[r2SCAN meta-GGA] MgZn3W4O16 [P2]: lowest zone-center optical phonon frequency (negative if imaginary) = 88.85 1/cm, orientationally averaged electronic relative permittivity ε_r,∞ = 4.697, directionally averaged long-wavelength refractive index = 2.167